DFT results

When Al/Ru-terminated RuAl(110) with adsorbed RuH(PF3) is calculated with rev-vdW-DF2 (remark: a ligand is bound by another atom than usual), the length of the Ru–H bond in the adsorbed state is 1.72 Å.